First-principles data

wurtzite AlN [P63mc], Au on Al's site, charge -1, spin 1/2, about C3v symmetry | HSE06 | total aluminum spin population 0.02 electrons | total gold spin population 0.40 electrons | total nitrogen spin population 0.58 electrons